DFT results

r²SCAN+rVV10 predicts that amorphous S₆₁Ge₂₁Si₁₈ (remark: a learned potential made the glass) has a mass density (ρ) of 2.540 g cm⁻³, a modulus of elasticity of 19.4 GPa, a mean coordination number ⟨r⟩ of 2.74, a mean bond length ⟨d⟩ of 2.234 Å and an energy of formation of -0.450 eV atom⁻¹. r²SCAN predicts that amorphous Ni₅₆Fe₂₉Zr₁₅ (remark: a learned potential made the glass) has a mass density (ρ) of 8.196 g cm⁻³, a mean coordination number ⟨r⟩ of 12.4, a mean bond length ⟨d⟩ of 2.620 Å and an energy of formation of -0.107 eV atom⁻¹. r²SCAN+rVV10 gives amorphous In₀.₅₃Ga₀.₃₆Zn₀.₁₁O₁.₄₄₅ (remark: a learned potential made the glass) a mass density (ρ) of 6.203 g cm⁻³, a modulus of elasticity of 107 GPa, an average coordination number of the cations of 5.11, a mean bond length ⟨d⟩ of 2.059 Å and an energy of formation of -1.84 eV atom⁻¹. a learned potential gives amorphous Te₆₂As₂₇Ge₆Ga₅ a mass density (ρ) of 5.333 g cm⁻³, a total atomic number density of 29.96 atoms/nm³ and an average coordination of 2.633. a learned potential predicts that amorphous Al50La36Si14 oxide has a mass density (ρ) of 4.262 g cm⁻³, a total atomic number density of 71.30 atoms/nm³ and an average coordination number of the cations of 5.221. r²SCAN+rVV10 predicts that amorphous S₃₆Sb₃₅Se₁₆Ge₁₃ (remark: a learned potential made the glass) has a mass density (ρ) of 4.410 g cm⁻³, a modulus of elasticity of 22.2 GPa, a mean coordination number ⟨r⟩ of 2.65, a mean bond length ⟨d⟩ of 2.516 Å and an energy of formation of -0.161 eV atom⁻¹. r²SCAN+rVV10 gives amorphous S₅₁Se₃₄Si₁₅ (remark: a learned potential made the glass) a mass density (ρ) of 2.717 g cm⁻³, a modulus of elasticity of 10.2 GPa, a mean coordination number ⟨r⟩ of 2.30, a mean bond length ⟨d⟩ of 2.191 Å and an energy of formation of -0.206 eV atom⁻¹. r²SCAN+rVV10 predicts that amorphous Al₂O₃-HfO₂ (37.9 mol% Al₂O₃, balance HfO₂) (remark: a learned potential made the glass) has a mass density (ρ) of 6.491 g cm⁻³, a modulus of elasticity of 156 GPa, an average coordination number of the cations of 5.45, a mean bond length ⟨d⟩ of 1.966 Å and an energy of formation of -3.46 eV atom⁻¹.